Calculated properties

compound, symmetry, system, method, result
Tl3Np3ZrS8, "R-3m, #166", Np-237 Moessbauer spectrometry, r2SCAN+rVV10, isomer shift against NpAl2 (Np) 19 mm/s
PbNpF6, "Fm-3m, #225", -, r2SCAN, formation energy -3.40 eV per atom
Mg2Ni, "I4/mmm, #139", -, r2SCAN, unscreened plasma energy of free electrons 6.13 eV; least unscreened plasma energy over polarisations 6.03 eV; lowest plasmon 12.66 eV; plasmonic quality −ε1/ε2 at 633 nm 0.21; sunlight absorbed by an opaque piece 34 %; daylight through a 10 nm film 24 %
Sc2Ni2Zn3, "C2/m, #12", -, r2SCAN, reflectance (450 nm) 51 %; reflectance (550 nm) 51 %; reflectance (633 nm) 57 %; reflectance (650 nm) 58 %
PdSe2, "C2/m, #12", -, r2SCAN, mean Bader basin volume (Pd) 16.9 Å³; mean Bader basin volume (Se) 22.5 Å³
Cs2KTl3F6, "C2/m, #12", -, r2SCAN, electron mass (along b) 0.40 m_e; electron mass (at 6° from c) 2.7 m_e; electron mass (at 6° from the normal to the bc plane) 5.8 m_e
NiCu5, "Cmmm, #65", -, r2SCAN, bulk modulus 174 GPa
Na3YbF7, "Cm, #8", -, r2SCAN, states at the Fermi level 0.19 per eV per atom